1. an O vacancy near the interface of orthorhombic HfO2(100) on amorphous SiO2, 0.7 Å into the orthorhombic HfO2 from interface 1, at a site bonded to 2 Hf: HSE06 (remark: one site in one model) net spin moment of the cell at charge +2 0.00 μB, closest Hf–Hf distance across the vacancy at charge +2 3.92 angstrom
2. O vacancy near the interface of SiO2 with the polar basal-plane faces of 4H-SiC, model 3, 3.2 Å inside the amorphous SiO2 layer from interface 1, which it forms with the Si face ((0001)) of 4H-SiC, at a site with 2 bonds to Si: HSE06 (remark: one site in one model) net spin moment of the cell at charge 0 0.00 μB, closest Si–Si distance across the vacancy at charge 0 2.49 angstrom